Within r2SCAN+rVV10, an AlF3(11-20)/trigonal SiO2(10-11) junction, lattice match 4 is found to have a minimum distance across the interface d_min of 1.58 angstrom.
Within r2SCAN+rVV10 with HSE06 band edges, a film of CuAl2(101) on monoclinic ZrO2(111) (remark: this method failed a lab check: a barrier's change between two metals on one substrate) is found to have an electron barrier height of 0.539 eV and a hole barrier height of 4.66 eV.
Within r2SCAN+rVV10 with HSE06 band edges, the Cs2PtC2(11-20)/TeO3(01-12) heterojunction is found to have a valence-band offset (Cs2PtC2 minus TeO3) of 3.32 eV and a conduction-band offset (Cs2PtC2 minus TeO3) of 1.69 eV.
In0.1875Al0.125Ga0.6875As0.875Sb0.125/In0.4375Al0.125Ga0.4375As on GaAs(001) was studied in HSE06 with spin–orbit coupling, where its conduction-band offset (In0.4375Al0.125Ga0.4375As minus In0.1875Al0.125Ga0.6875As0.875Sb0.125) equals -0.143 eV, its valence-band offset (In0.1875Al0.125Ga0.6875As0.875Sb0.125 minus In0.4375Al0.125Ga0.4375As) equals 0.145 eV, its calculated band gap of In0.1875Al0.125Ga0.6875As0.875Sb0.125 equals 1.00 eV and its calculated band gap of In0.4375Al0.125Ga0.4375As equals 1.00 eV.
a film of Ni(100) on Ba2OTe(001) was studied in r2SCAN+rVV10 with HSE06 band edges (remark: this method failed a lab check: a barrier's change between two metals on one substrate), where its electron barrier height equals -0.192 eV and its hole barrier height equals 2.61 eV.
Within r2SCAN+rVV10 with HSE06 band edges, Pm-3m CoGa(110) on F-43m NbFeSb(110) (remark: this method failed a lab check: a barrier's change between two metals on one substrate) is found to have an electron barrier height of 0.296 eV and a hole barrier height of 0.960 eV.
Within r2SCAN+rVV10, a TiIr3(100)/Ag(100) junction is found to have a W_sep of 3.28 J/m², a minimum distance across the interface d_min of 2.67 angstrom and a contact potential across the interface of 0.751 eV.
HgGa4Sb4Te in R3m was studied in r2SCAN+rVV10, where its ρ equals 6.15 g/cm^3, its E_compound − E_competing phases equals 15 meV/atom and its E_coh per atom equals 2.85 eV atom⁻¹.
Within r2SCAN meta-GGA, a-HfSiO4 with a Ru3Rh overlayer (remark: a learned potential made the glass) is found to have a metal work function after separation from the dielectric of 4.53 eV and an unrelaxed W_sep of 1.01 J/m².
Within r2SCAN+rVV10, a ZrN(100)/AlB2(10-11) junction is found to have a W_sep of 1.88 J/m², a minimum distance across the interface d_min of 2.08 angstrom and a contact potential across the interface of -2.27 eV.
1L-BiITe/1L-PtTeS was studied in HSE06 with r2SCAN's spin-orbit shift, where its calculated band gap of PtTeS equals 1.23 eV and its calculated band gap of BiITe equals 1.17 eV.
Within r2SCAN+rVV10, a Ta(110)/MgCl2(0001) junction is found to have a minimum distance across the interface d_min of 3.77 angstrom and an interface dipole Δ of 0.622 eV.
Within r2SCAN meta-GGA, Ca3LaAu2 in P21/m, #11 is found to have an atomic volume of 29.4 Å^3/atom.
1L-WSeS/1L-BiOBr was studied in r2SCAN+rVV10 with HSE06 band edges, where its conduction-band offset (WSeS minus BiOBr) equals 0.839 eV.
a NaCl(110)/RbLaO2(10-14) junction was studied in r2SCAN+rVV10, where its W_sep equals 0.405 J/m², its minimum distance across the interface d_min equals 2.39 angstrom and its interface dipole Δ equals 1.27 eV.
Within r2SCAN+rVV10, a Pt(111)/BaGeO3(001) junction (remark: this method failed a lab check: work of separation) is found to have a W_sep of 1.01 J/m².
Within r2SCAN+rVV10, a CuInTe2(110)/AgAlTe2(110) junction is found to have a W_sep of 0.890 J/m², a minimum distance across the interface d_min of 2.60 angstrom and an interface dipole Δ of -0.0733 eV.
Within r2SCAN+rVV10 with HSE06 band edges, the SrO(100)/KPrO2(10-14) heterojunction (remark: 4f levels left out) is found to have a valence-band offset (SrO minus KPrO2) of -0.0118 eV and a conduction-band offset (SrO minus KPrO2) of -0.261 eV.
Within r2SCAN+rVV10, an orthorhombic perovskite BaTiO3(100)/Rb2Se3(010) junction is found to have a W_sep of 0.864 J/m² and a minimum distance across the interface d_min of 2.68 angstrom.
a Rb2Se(110)/LiC(011) junction, lattice match 2 was studied in r2SCAN+rVV10, where its W_sep equals 0.342 J/m², its minimum distance across the interface d_min equals 2.49 angstrom and its interface dipole Δ equals -0.360 eV.
Within r2SCAN+rVV10, a SiSe2(100)/AlGaN2(100) [wurtzite (11-20)] junction is found to have a W_sep of 0.328 J/m², a minimum distance across the interface d_min of 2.65 angstrom and an interface dipole Δ of -0.663 eV.
Within r2SCAN+rVV10 with HSE06 band edges, the RbCaF3(100)/BaSnO3(100) heterojunction is found to have a valence-band offset (RbCaF3 minus BaSnO3) of -2.39 eV and a conduction-band offset (RbCaF3 minus BaSnO3) of 3.74 eV.
Fm-3m Rb2S(111) on R-3 In6WO12(0001) was studied in r2SCAN+rVV10 with HSE06 band edges, where its valence-band offset (Rb2S minus In6WO12) equals 2.97 eV and its conduction-band offset (Rb2S minus In6WO12) equals 2.21 eV.
Within r2SCAN+rVV10 with HSE06 band edges, 1L-MoSeS/1L-WTeS is found to have a conduction-band offset (MoSeS minus WTeS) of 0.0356 eV.
Within r2SCAN+rVV10 with HSE06 band edges, R-3m RbTmS2(0001) on P63/mmc MoTe2(0001) (remark: 4f levels left out) is found to have a valence-band offset (RbTmS2 minus MoTe2) of 0.705 eV and a conduction-band offset (RbTmS2 minus MoTe2) of 2.68 eV.
Within r2SCAN+rVV10 with HSE06 band edges, the CaMoO4(112)/Sb2Te3(0001) heterojunction, lattice match 2 is found to have a valence-band offset (CaMoO4 minus Sb2Te3) of -3.58 eV and a conduction-band offset (CaMoO4 minus Sb2Te3) of 1.03 eV.
Within r2SCAN+rVV10 with HSE06 band edges, R-3m CaCN2(01-12) on Imma Ca3GeO(001) is found to have a valence-band offset (CaCN2 minus Ca3GeO) of -3.84 eV and a conduction-band offset (CaCN2 minus Ca3GeO) of 0.406 eV.
Pnma BaSi2O5(100) on Fm-3m BaO(100) was studied in r2SCAN+rVV10 with HSE06 band edges, where its valence-band offset (BaSi2O5 minus BaO) equals -2.22 eV and its conduction-band offset (BaSi2O5 minus BaO) equals 1.24 eV.
Within r2SCAN+rVV10 with HSE06 band edges, 1L-SnSe2/1L-In2Se3-tet (remark: unreliable, as it has next to no gap) is found to have a conduction-band offset (SnSe2 minus In2Se3-tet) of -1.01 eV.
Within r2SCAN meta-GGA, HfMnGe in P-62m, #189 is found to have a ρ of 10.23 g/cm^3, an E_compound − E_competing phases of -129 meV/atom, an E_coh per atom of 5.12 eV atom⁻¹ and an electronic density of states at the Fermi level N(EF) of 0.39 per eV per atom.
Within r2SCAN+rVV10, P-4m2 InGaAs2(100) [zincblende (110)] on Fm-3m ZrO2(110) is found to have a W_sep of 0.745 J/m², a minimum distance across the interface d_min of 1.81 angstrom and an interface dipole Δ of 1.35 eV.
Within r2SCAN+rVV10, F-43m GaAs(110) on F-43m ScPdSb(110) is found to have a W_sep of 1.20 J/m², a minimum distance across the interface d_min of 2.51 angstrom and an interface dipole Δ of 0.342 eV.